First-principles data

Formula, Symmetry, Functional, Elastic constant C13 [GPa], Elastic constant C33 [GPa], Elastic constant C44 [GPa], Poisson's ratio (Hill average), Longitudinal speed of sound in a polycrystal [km/s], Transverse speed of sound in a polycrystal [km/s]
CsBe4P3, #123, PBEsol, 25.64, 90.33, 40.29, 0.190, 5.933, 3.671